First-principles data

PET-MAD-S 1.6 (machine-learned potential) predicts that the (110) surface plane of Au2CuSn4 [#12] (3.9 Å film) has a surface energy of 0.60 J/m². r2SCAN meta-GGA predicts that the (110) surface plane of HfNbIn [#107] (17.5 Å film) has a surface energy of 1.79 J/m². r2SCAN meta-GGA predicts that the (010) surface plane of Be2CdSe3 [#43] (5.8 Å film) has a surface energy of 0.45 J/m². TM predicts that the (110) surface plane of ScCuSnS3 [#36] (3.6 Å film) (remark: doubtful: it includes the strain energy of another functional's geometry) has a surface energy of 0.62 J/m². HSE06 hybrid DFT predicts that the (10-10) surface of Ca3ZnAl3Sn2 [P-62m] (12.6 Å film) (remark: doubtful: it includes the strain energy of another functional's geometry) has a surface energy of 0.79 J/m². MACE-MPA-0 (machine-learned potential) gives the (110) surface of Nb8Sn [I4/mmm] (13.9 Å film) a surface energy of 2.34 J/m². r2SCAN+SOC gives the (010) surface plane of SrZnSn2 [#11] (11.3 Å film) (remark: doubtful: it includes the strain energy of another functional's geometry) a surface energy of 0.60 J/m². HSEsol gives the (101) surface of CaZr4Zn5 [P4/mmm] (9.9 Å film) (remark: doubtful: it includes the strain energy of another functional's geometry) a surface energy of 1.81 J/m². r2SCAN meta-GGA predicts that the (010) surface plane of RbCl2F [#8] (9.2 Å film) has a surface energy of 0.13 J/m². r2SCAN meta-GGA predicts that the (110) surface plane of AgAuSn [#216] (9.0 Å film) has a surface energy of 0.69 J/m². r2SCAN meta-GGA predicts that the (11-20) surface plane of WAlN2 [#156] (4.5 Å film) has a surface energy of 1.87 J/m². HSE06 hybrid DFT gives the (110) surface plane of TiFeCuAl [#216] (4.1 Å film) (remark: doubtful: it includes the strain energy of another functional's geometry) a surface energy of 2.09 J/m². DFT (PBEsol) predicts that the (11-20) surface plane of Sr2LaTe3 [#164] (9.2 Å film) has a surface energy of 0.69 J/m². HSE12s+SOC gives the (010) surface of Ca3PdCu [P21/m] (4.2 Å film) (remark: doubtful: it includes the strain energy of another functional's geometry) a surface energy of 0.55 J/m². PET-OMAD-S (machine-learned potential) predicts that the (110) surface of Nb2W3Mo6 [C2/m] (8.8 Å film) has a surface energy of 3.13 J/m². MACE-MPA-0 (machine-learned potential) predicts that the (100) surface of CaMgGa3 [I-4m2] (4.2 Å film) has a surface energy of 0.71 J/m². LDA (VWN) gives the (110) surface of Au2AgAl [P4/mmm] (4.4 Å film) (remark: doubtful: it includes the strain energy of another functional's geometry) a surface energy of 1.21 J/m². DFT (PBEsol) predicts that the (010) surface of InAl4As3Sb2 [Imm2] (8.4 Å film) has a surface energy of 0.65 J/m². r2SCAN+D4 predicts that the (10-10) surface plane of Na3Sr3Sb2Bi [#189] (21.3 Å film) has a surface energy of 0.71 J/m². r2SCAN+rVV10 gives the (001) surface plane of Mg5Pd6Sn [#10] (19.9 Å film) a surface energy of 1.45 J/m². r2SCAN+D3(BJ) gives the (001) surface plane of TiVGe [#139] (20.8 Å film) a surface energy of 2.21 J/m². PET-OMat-S (machine-learned potential) gives the (110) surface plane of V2CrMn [#225] (4.0 Å film) a surface energy of 2.84 J/m². PET-OMAD-S (machine-learned potential) gives the (100) surface of Sr2PtZn [P21/m] (5.8 Å film) a surface energy of 0.44 J/m². DFT (PBEsol) gives the (11-20) surface plane of Li2MgZnN2 [#160] (8.7 Å film) a surface energy of 1.31 J/m².